First-principles data

- InCuGeS₄ in I4̄: r²SCAN cell volume per atom 22.4 Å³ per atom
- La₂H₂Te₂SeS in Pm: RPA@r²SCAN (remark: doubtful: it includes the strain energy of another functional's geometry) E_mix (ref. LaHTeSe and LaHTeS, both Pm) 13.33 meV/atom
- WMo₂H₃ in Cmcm: r²SCAN enthalpy of formation 0.07 eV/atom
- Zn₂Co₂Ge in P3̄m1, -2.4% uniaxial strain parallel to [112̄0]: r²SCAN average DOS within approximately ±0.2 eV of the Fermi level 0.578 states/eV per atom, strain energy per atom 4.082 meV/atom, axial stress under uniaxial loading (tensile positive) -3.954 GPa